the CH3N(C)CH2CNC/Ni(111) adsorption system was studied in rev-vdW-DF2, where its net QTAIM charge on the adsorbate equals -0.88 e, its work function change upon adsorption at one adsorbate per 0.85 nm² equals -1.19 eV and its highest-frequency harmonic mode of the adsorbate equals 3046 cm^-1. Ta(CH3)Cl on N-terminated ε-TaN(10-11) was studied in rev-vdW-DF2, where its net QTAIM charge on the adsorbate equals 0.52 e, its work function change upon adsorption at one adsorbate per 1.12 nm² equals 0.25 eV and its highest-frequency harmonic mode of the adsorbate equals 2976 cm^-1. Within rev-vdW-DF2, SiClI2 surface species on a NiSi2(111) slab with silicon termination is found to have a net QTAIM charge on the adsorbate of -0.22 e, a work function change upon adsorption at one adsorbate per 1.15 nm² of 0.14 eV and a highest-frequency harmonic mode of the adsorbate of 498 cm^-1. Ti(OiPr)4 adsorbed on bare Co(0001) (intact molecule, surface coverage 0.68 nm^-2) was studied in r²SCAN+rVV10, where its net atoms-in-molecules (Bader) charge on the adsorbate equals -0.19 e, its work function change upon adsorption equals -1.87 eV and its unsigned net spin moment of the adsorbate by Hirshfeld population analysis equals 0.15 Bohr magnetons.